DFT results

* BaRhCu2 (R-3m), (11-20) surface, 8.5 Å film: HSE06 theoretical band gap 0.00 eV
* SnSi2Ge3(110) surface (Cmc2_1), 7.9 Å film, hydrogen-capped: GGA-PBEsol theoretical band gap 1.38 eV
* Rb2MnHgCl6 (R-3): HSE06 (remark: not the ground state) theoretical band gap 1.79 eV
* Bi3AsSe2(010) surface (C2/c), 13.8 Å film: r²SCAN theoretical band gap 0.00 eV
* Be2Hf (Cmmm): HSE06 theoretical band gap 0.00 eV
* Fe4PtNi, (110) thin film, about 8 Å thick (on the ordered crystal's own axes), with Co for the outermost Fe: PBEsol+DMFT theoretical band gap 0.00 eV
* Sc3NiAl3Si2, (10-10) thin film, about 11 Å thick (on the ordered crystal's own axes), with Ti for the outermost Sc: WC theoretical band gap 0.00 eV
* CoFe3Ni8 (Fmmm): GGA-PBEsol theoretical band gap 0.00 eV
* Pt8Ni (I4/mmm), (100) surface, 16.5 Å film: HSE06 theoretical band gap 0.00 eV
* Ti2AgAl3(11-20) surface (P3m1), 4.4 Å film: GGA-PBEsol theoretical band gap 0.00 eV
* Hf2N2O(100) surface (C2/m), 11.1 Å film: GGA-PBEsol theoretical band gap 1.77 eV
* K3Ba6Bi2SbO3 (C2/m): LDA (remark: doubtful: the gap is so narrow that the bands may be crossed or inverted) theoretical band gap 0.13 eV